4H-SiC [P63mc], S on C's site next to a vacancy of Si, 4H polytype, charge 0, spin 1, on the hexagonal site of C and the hexagonal site of Si, about Cs symmetry, nucleus: S with 3 Si at 2.16 to 2.17 Å, part of the defect, 3.04 Å from the atom with the most spin
functional: HSE06
remark: the isotropic part lacks core polarization
A_iso(³³S): -7.93 MHz
anisotropic ³³S hyperfine parameter b (A∥ = a + 2b): 0.23 MHz

conversion of adsorbed Al(CH3)3F and adsorbed RuF4 into adsorbed Al(CH3)2F and adsorbed Ru(CH3)F4 on Al/Ru-terminated RuAl(110)
functional: optB88-vdW//rev-vdW-DF2
remark: the same calculation in rev-vdW-DF2 missed its lab check; a bond is so stretched that an adsorbate may be little more than its pieces; the path may not begin at the reactant's pose; further bonds break past the saddle
activation energy E_a (reference: reactants adsorbed separately): 0.85 eV

hydroxylated anatase TiO2(001), with 4.7 terminal OH per nm², reaction OH* + EtOH → OEt* + H2O (surface group's replacement), 1.28 nm² cell
functional: transition-state theory on r²SCAN+rVV10
remark: not checked against measurements; the products lie above the transition state
log10(rate/s⁻¹) per free site from the gas at 1 Torr, 400 °C: 4.4
log10(k/s⁻¹) from the adsorbed state at 100 °C: 8.8
log10(k/s⁻¹) from the adsorbed state at 200 °C: 9.7
log10(k/s⁻¹) from the adsorbed state at 300 °C: 10.2
log10(k/s⁻¹) from the adsorbed state at 400 °C: 10.6

interstitial H near the interface of orthorhombic HfO2(100) on amorphous SiO2, 0.9 Å into the amorphous SiO2 from interface 1, bonded to 1 O at charge +1, bonded to 1 Si at charge -1
functional: TASK
remark: one site in one model; shallow levels aren't counted
stable charge state with the Fermi level at the VBM of orthorhombic HfO2: 1 e
stable charge q for E_F at the CBM of orthorhombic HfO2: -1 e

BaTiO3-based perovskite alloy with 4 La on the Ba sublattice and 4 Ga on the Ti sublattice per 8 formula units, one SQS realization, stress-free, space group Cc, pseudocubic lattice axes a ≤ b ≤ c, monodomain at 0 K, mechanically clamped
functional: LDA
remark: the same calculation in r2SCAN+rVV10 missed its lab check
minimum eigenvalue of the total (electronic + ionic) dielectric tensor: 56.8
middle eigenvalue of the static dielectric tensor: 60.9
highest principal value of the static permittivity tensor: 71.2

tetragonal polymorph of HfO2 (P42/nmc) with 6.25% of its cation sites taken by Sc and 6.25% by V, stress-free, Hf28Sc2V2O64 SQS supercell, one configuration
functional: r2SCAN
remark: not checked against measurements; the tetragonal cell is distorted, and is tetragonal only on average
pseudocubic lattice parameter, shortest axis: 5.054 angstrom
intermediate axis length of the pseudocubic unit cell: 5.064 angstrom
max(a_pc, b_pc, c_pc): 5.204 angstrom

reaction Rh(C2H4)2(acac)* → Rh(C2H4)2* + acac* on Rh(211) precovered with 11.2 B per nm², 1.78 nm² cell, acac: acetylacetonate
functional: RPBE//rev-vdW-DF2
forward activation barrier from the adsorbed reactant: 0.28 eV
TS energy vs. gas-phase reactant: 0.38 eV

In [I4/mmm], body-centred tetragonal structure, in shear on (011) along [1-11], other stresses relaxed
functional: RPBE
remark: not checked against measurements; in r2SCAN the structure is unstable, or nearly so, even before it's strained; so low a stress is rough, and there may be a later peak; the functionals may not fail in the same way; earlier instabilities weren't tested
engineering shear strain γ_m corresponding to the stress maximum: 19.8 %